Calculated properties

1. pristine (100)-oriented Si0.5Ge0.5 surface with p(2×2)-ordered asymmetric dimers, recoil ejection of Si from the surface, kick along the outward normal to the Si atom, which has 3 Si-Ge and 1 Si-Si bonds to the surface and lies 1.55 Å below the highest atom, 1.22 nm² cell at 0 K, one trajectory after a recoil of 9.686 eV: r2SCAN molecular dynamics kinetic energy of the Si along the normal (at 6.72 fs) 8.65 eV, kinetic energy of the Si along the normal (at 14.07 fs) 6.71 eV, kinetic energy of the Si along the normal (at 20.79 fs) 5.53 eV, kinetic energy of the Si along the normal (at 29.3 fs) 4.80 eV, kinetic energy of the Si along the normal (at 38.2 fs) 4.13 eV, kinetic energy of the Si along the normal (at 49.73 fs) 3.00 eV